{"formula": "TiAs2O7", "sg": "C2/c, No. 15", "xc": "r2SCAN+rVV10", "ΔH_f [eV/atom]": -1.94}